When the (100) surface of AlCu [C2/m] (3.8 Å film) is calculated with r2SCAN+D3(BJ), the density of electronic states g(E) within roughly 0.2 eV on either side of the Fermi level is 0.496 states/eV per atom. We ran DFT-PBEsol on orthorhombic PtSi(001) surface [Pnma] (slab thickness = 12.0 Å) and found that its density of electronic states g(E) within roughly 0.2 eV on either side of the Fermi level is 0.332 states/eV per atom. We ran DFT-r2SCAN on a (110)-oriented film of LiAg (around 13 Å in thickness) (remark: doubtful) and found that its density of electronic states g(E) within roughly 0.2 eV on either side of the Fermi level is 0.304 states/eV per atom. When CrMn3Te4(10-10) surface [P-3m1] (slab thickness = 3.6 Å) is calculated with DFT-PBE (remark: not the ground state), the density of electronic states g(E) within roughly 0.2 eV on either side of the Fermi level is 0.752 states/eV per atom, the spin polarization P close to the Fermi level is -3.77 % and the largest local magnetic moment (spin contribution) is 3.722 Bohr magnetons. When rhombohedral Bi(0001) surface (slab thickness = 11.6 Å) is calculated with DFT-r2SCAN, the density of electronic states g(E) within roughly 0.2 eV on either side of the Fermi level is 0.107 states/eV per atom. We ran DFT-PBE on zinc-blende InBi(110) surface (slab thickness = 12.1 Å) (remark: doubtful) and found that its density of electronic states g(E) within roughly 0.2 eV on either side of the Fermi level is 0.055 states/eV per atom. When TaNb2N3(11-20) surface [P-6m2] (slab thickness = 5.9 Å) is calculated with DFT-r2SCAN, the density of electronic states g(E) within roughly 0.2 eV on either side of the Fermi level is 0.596 states/eV per atom. In the lab, MnSn2 (I4/mcm) shows an ordered moment of 2.3 μB (tetragonal, for Mn, neutron diffraction). When MnSn2 [I4/mcm] is calculated with DFT-PBEsol, the density of electronic states g(E) within roughly 0.2 eV on either side of the Fermi level is 0.532 states/eV per atom, the spin polarization P close to the Fermi level is -32.88 % and the largest local magnetic moment (spin contribution) is 2.148 Bohr magnetons. We ran DFT (LDA) on TiAs2(010) surface [Pnnm] (slab thickness = 9.8 Å) and found that its density of electronic states g(E) within roughly 0.2 eV on either side of the Fermi level is 0.707 states/eV per atom. When the (001) surface of TiGeSi [C2/c] (8.7 Å film) is calculated with DFT-r2SCAN, the density of electronic states g(E) within roughly 0.2 eV on either side of the Fermi level is 0.640 states/eV per atom. We ran DFT-r2SCAN on TaNbAsP(010) surface [Imm2] (slab thickness = 5.1 Å) and found that its density of electronic states g(E) within roughly 0.2 eV on either side of the Fermi level is 0.836 states/eV per atom. When a 2D sheet of 3R-Nb2CS2 (N = 3 layers) is calculated with DFT (LDA), the density of electronic states g(E) within roughly 0.2 eV on either side of the Fermi level is 0.320 states/eV per atom. When fluorite-type LaH2(110) surface [Fm-3m] (slab thickness = 9.9 Å) is calculated with DFT-r2SCAN, the density of electronic states g(E) within roughly 0.2 eV on either side of the Fermi level is 0.300 states/eV per atom. We ran BLYP on BeGePAs [R3m] and found that its density of electronic states g(E) within roughly 0.2 eV on either side of the Fermi level is 0.064 states/eV per atom. We ran DFT-r2SCAN on CoAl [R-3m] and found that its density of electronic states g(E) within roughly 0.2 eV on either side of the Fermi level is 0.775 states/eV per atom, its mean Fermi speed is 3.274 10⁵ m/s, its spin polarization P close to the Fermi level is -62.29 % and its largest local magnetic moment (spin contribution) is 1.171 Bohr magnetons. When WC-type NbN(11-20) surface (slab thickness = 8.8 Å) is calculated with DFT-PBEsol, the density of electronic states g(E) within roughly 0.2 eV on either side of the Fermi level is 0.545 states/eV per atom. When the (001) surface of rock-salt InN [Fm-3m] (9.3 Å film) is calculated with DFT (LDA) (remark: doubtful), the density of electronic states g(E) within roughly 0.2 eV on either side of the Fermi level is 0.072 states/eV per atom. We ran rev-vdW-DF2 on a (110)-oriented film of ordered Ta0.5Nb0.5Tc (roughly 9 Å in thickness, outermost Ta sites occupied by Zr) and found that its density of electronic states g(E) within roughly 0.2 eV on either side of the Fermi level is 0.948 states/eV per atom. When a (11-20) film of SrGaAl (about 11 Å thick, with Cd for the outermost Al) is calculated with AM05, the density of electronic states g(E) within roughly 0.2 eV on either side of the Fermi level is 0.708 states/eV per atom. When a (001)-oriented film of NiH (roughly 9 Å in thickness, outermost Ni sites occupied by V) is calculated with DFT-PBE, the density of electronic states g(E) within roughly 0.2 eV on either side of the Fermi level is 0.690 states/eV per atom. We ran DFT-r2SCAN on C14 ZrOs2(10-10) surface (slab thickness = 9.0 Å) and found that its density of electronic states g(E) within roughly 0.2 eV on either side of the Fermi level is 1.063 states/eV per atom. When a (11-20)-oriented film of LuB2 (roughly 10 Å in thickness, outermost Lu sites occupied by Sc) is calculated with DFT-PBEsol, the density of electronic states g(E) within roughly 0.2 eV on either side of the Fermi level is 0.459 states/eV per atom. We ran DFT-PBEsol on Ba2Bi3 [Immm] and found that its density of electronic states g(E) within roughly 0.2 eV on either side of the Fermi level is 0.446 states/eV per atom. We ran DFT-PBE on the (11-20) surface of MoPH [P-6m2] (6.1 Å film) (remark: doubtful) and found that its density of electronic states g(E) within roughly 0.2 eV on either side of the Fermi level is 0.247 states/eV per atom.